At the DFT-PBEsol level, Mg2Co3O5 (No. 44) shows a volume of 11.1 Å³ per atom.